Computed values

Compound  Space group  Case  Functional  Remark  Result
Ba2SrBN3  P4/mmm  (110) face, terminated by Ba2SrBN3 over Ba2SrBN3, from the bulk band edges  HSE06  -  ionization energy 2.66 eV
FeAsS  P21/c  (010) face, terminated by AsS over Fe, from the bulk band edges  r2SCAN  -  EA 4.57 eV
Li6Nb2O7  P-1  Li vacancy, site 2i at 0.26 0.12 0.15, in the growth that favours it most  r2SCAN with HSE06 band edges  further charges may be stable; By its imaginary polar vibration the perfect crystal would distort at 0 K, and these numbers are for the undistorted form  ΔH_f (E_F = E_VBM + E_g/2) 0.61 eV
BaVO2(AsO4)  P21/c  (001) surface, ending in O over BaV  r2SCAN  -  occupied surface-state energy referenced to the valence band top 0.21 eV; isotropic part of the surface stress tensor (positive for tension) 0.6 N/m
La3Pd4Zn4  Immm  (011) surface, ending in LaZn over Pd  r2SCAN  -  surface energy per unit area 1.00 J/m^2
GaAlN2  Pmc21  Fe on Ga's site  HSE06  -  donor level (0/+) above E_v 0.25 eV; donor level (0/+) below E_c 4.12 eV; acceptor level (-/0) above E_v 3.09 eV; acceptor level (-/0) below E_c 1.29 eV
corundum-type Ga2O3  -  migration of the Ga vacancy, ion charge: 3, path: the easiest that leads in all three directions  r2SCAN on a learned potential's paths  -  3D migration barrier 1.69 eV
CaWO4  I41/a  interstitial H  HSE06  -  donor level (0/+) above E_v 4.15 eV; donor level (0/+) below E_c 1.54 eV; acceptor level (-/0) above E_v 4.41 eV; acceptor level (-/0) below E_c 1.28 eV